HSEsol predicts that ScInAl$_{2}$N$_{4}$ in P-4m2, tetragonal (+2.4% isotropic strain within the (001) plane) has a computed smallest direct gap of 3.157 eV.